DFT results

compound  symmetry  case  functional  result
In3AsSb2  I-4m2, tetragonal  +2.25% biaxial strain in the (001) plane, other dimensions held  GGA-PBEsol  average distance from each atom to its closest neighbor 2.786 angstrom; d_min(As–first shell) 2.727 angstrom; largest As–ligand distance in the first coordination shell 2.727 angstrom
aluminum antimonide  -  +2.4% biaxial strain in the (111) plane, other dimensions held  GGA-PBEsol  average distance from each atom to its closest neighbor 2.695 angstrom; d_min(Al–first shell) 2.695 angstrom; largest Al–ligand distance in the first coordination shell 2.720 angstrom